First-principles data

| compound | symmetry | theory | atomic volume [Å3/atom] |
|---|---|---|---|
| rhombohedral Sr3CaN2H2 | R-3m | PET-OMAD-S (machine-learned potential) | 18.2 |